DFT results

crystal & symmetry & system & functional & remark & result \\
\hline
SrPd2AsP3 & Imm2, No. 44 & - & hybrid DFT (HSE06) & - & V/N 20 A^3/atom \\
K3NiO2 & P42/mnm & -3% biaxial strain in the (110) plane, other dimensions held & DFT (PBEsol) & - & spin polarisation of the electronic states near the Fermi level -98.05 %; largest single-site spin moment (m_max) 0.751 Bohr magnetons; energy relative to the unstrained structure 10.98 meV/atom; half-trace of the in-plane stress tensor (compression negative) -2.911 GPa \\
V2GaB & P63/mmc, No. 194 & fixed V2GaC cell & hybrid DFT (HSE06) & - & bulk modulus K 220 GPa \\
AuCu3 & Pmm2 & - & DFT-LDA & - & R(589 nm) 71.00 %; 589 nm refractive index 1.482; imaginary part of the refractive index at 589 nm 3.779; 193 nm refractive index 1.097; imaginary part of the refractive index at 193 nm 1.483 \\
TiBi2AlO6 & R3, No. 146 & - & DFT (r2SCAN) & - & bulk modulus K 115 GPa \\
HfV3C3Si & R3m, No. 160 & - & MACE-MPA-0 (machine-learned potential) & - & E_form -0.5 eV atom⁻¹ \\
C4HN5 & P21/c, No. 14 & - & rVV10 & - & mh* (harmonic average over directions) 5.213 m_0 \\
TaIrCuIn & F-43m & - & PET-OMat-S (machine-learned potential) & - & Voigt–Reuss–Hill shear modulus 33.44 GPa; Hill Young's modulus EH 94.76 GPa; single-crystal elastic constant C11 196.9 GPa; single-crystal elastic constant C12 186.2 GPa; single-crystal elastic constant C44 87.44 GPa; νH 0.417 \\
FeCo9Ni2 & P3m1, No. 156 & - & PET-OMat-S (machine-learned potential) & - & bulk modulus K 154 GPa \\
AsS & P-3m1, No. 164 & - & HSE06+D3(BJ) & - & calculated minimum direct energy gap 0.374 eV \\
AgCuZnSiSe4 & I-4, No. 82 & - & DFT (r2SCAN) & - & calculated band gap Eg 0.7 eV \\
SrCaRu2O6 & P4/mmm & on the lattice of SrCaSn2O6 & DFT (r2SCAN) & - & R(589 nm) 12.24 %; 589 nm refractive index 1.910; imaginary part of the refractive index at 589 nm 0.487; 193 nm refractive index 1.648; imaginary part of the refractive index at 193 nm 1.224 \\
Y3CoZn2 & P4/mmm, No. 123 & P = 2 GPa & DFT (PBEsol) & doubtful: the average over energy may be far from the value at the Fermi level itself, and can even change the other way & near-Fermi-level density of states (DOS, window half-width ≈ 0.2 eV) 0.778 states/eV per atom \\
Ti2Pd5Cu & I4/mmm, No. 139 & fixed Mn2Pd5Cu cell & GAM & - & total magnetic moment per atom 0.2 μB per atom \\
GeBiS & C2/m & - & SCAN+rVV10 & - & calculated band gap Eg 0.0 eV \\
CoNi3Si8 & Cmmm, No. 65 & +2.25% isotropic strain within the (010) plane & DFT (PBEsol) & - & calculated band gap Eg 0.0 eV \\